Computed values

r2SCAN+rVV10 run on trigonal Cu2InAlO4 (10-10) surface (space group P-3m1, no. 164), film 5.3 angstroms in thickness (remark: doubtful: it includes the strain energy of another functional's geometry) finished: surface energy σ = 0.9 J m⁻²
PBEsol run on Ba2AgAuBi2 (space group P-6m2), (11-20) surface, 5.0 Å film (remark: doubtful: it includes the strain energy of another functional's geometry) finished: surface energy σ = 0.7 J m⁻²
PBEsol run on monoclinic ordered Ta0.2Nb0.8Ru (100) surface (space group C2/m, no. 12), film 19.9 angstroms in thickness finished: surface energy σ = 2.6 J m⁻²
PET-OMat-S (machine-learned potential) run on ilmenite LiNbO3 (0001) surface, film 9.4 angstroms in thickness finished: surface energy σ = 0.2 J m⁻²
MACE-MPA-0 (machine-learned potential) run on orthorhombic AuCuSn2 (010) surface (space group Imm2, no. 44), film 5.3 angstroms in thickness finished: surface energy σ = 0.7 J m⁻²
PBE run on C38-type MnAlGe (100) surface, film 3.9 angstroms in thickness finished: surface energy σ = 1.3 J m⁻²
r2SCAN run on tetragonal CuO (101) surface (space group P4_2/mmc, no. 131), film 7.6 angstroms in thickness (remark: doubtful: it includes the strain energy of another functional's geometry) finished: surface energy σ = 0.8 J m⁻²
MACE-MPA-0 (machine-learned potential) run on orthorhombic CoFe (010) surface (space group Cmme, no. 67), film 8.1 angstroms in thickness finished: surface energy σ = 2.3 J m⁻²